Computed values

| crystal | space group | case | functional | remark | result |
|---|---|---|---|---|---|
| all-amorphous HfO2-on-SiO2 stack | - | Hf atom (bonded to 5 O at 1.99 to 2.15 Å; 4.9 Å from the defect's centre; 0.8 Å into the amorphous HfO2 from the interface) at interstitial O (charge 0; 0.3 Å into the amorphous HfO2 from the interface) in a stack | PBEsol ΔSCF on HSE06 geometries | atoms' shifts narrowly missed their lab check; one small model of the interface; a lower structure may be missing; the frozen core made Hf's shifts 21% too large in test molecules | Hf 4f chemical shift from the average binding energy in the bulk-like region of the amorphous HfO2 in the absence of the defect 0.19 eV; initial-state (IS) core-level shift ΔEIS of Hf 4f, with the mean binding energy inside the defect-free amorphous HfO2 taken as zero -0.01 eV; Hf 4f CLS, screening part (ref. mean line inside defect-free a-HfO2) 0.20 eV |
| monoclinic hafnium(IV) oxide | P21/c | complex formed by lanthanum substituting for hafnium and interstitial copper, charge +2, atom: Hf with 7 O at 2.04 to 2.21 Å and 1 Cu at 2.58 Å, 2.6 Å from the defect | HSE06 ΔSCF on r2SCAN geometries | such values missed their lab check, which had only other elements; the frozen core may make Hf's shifts 10 to 20% too large | Hf 4f binding energy shift with respect to the pristine bulk 0.53 eV |